DFT results

With r2SCAN on HSE06 geometries, we obtain for a defect pair of substitutional Sr on the Zr site and substitutional Ta on the Zr site in monoclinic ZrO2 (P2_1/c) (charge 0, spin 1/2, about C1 symmetry, nucleus: Zr with 7 O at 1.98 to 2.47 Å, 2.1 Å from the atom with the most spin) (remark: this charge is never the stable one; the isotropic part lacks core polarization; in a test radical the isotropic part was over 25% off the all-electron value) an axial ⁹¹Zr hyperfine coupling b (A∥ = a + 2b) of -1.02 MHz.